| Crystal | Symmetry | Method | Remark | net magnetic moment μ [μB per atom] |
|---|---|---|---|---|
| trigonal Mn3GaSiTe6 | P31c, No. 159 | r²SCAN | the magnetic order is undecided | 0.00 |
| tetragonal ScTa3 | P4/nmm, No. 129 | r²SCAN | - | 0.01 |
| triclinic Li21Mg6Mn5N20 | P1, No. 1 | r2SCANh | the magnetic order is undecided | 0.15 |
| tetragonal Cu5InTe4 | P4/mmm, No. 123 | r2SCAN+rVV10 | - | 0.00 |